Crystal & Symmetry & System & Theory & Highest power factor over relaxation time (300 K) [×10¹⁰ W/(m K² s)] & Highest power factor over relaxation time (600 K) [×10¹⁰ W/(m K² s)] & Highest power factor over relaxation time (900 K) [×10¹⁰ W/(m K² s)] \\
\hline
CuS₂F & C222₁, #20 & electron transport & HSE06+SOC & 0.69 & 2.8 & 5.8 \\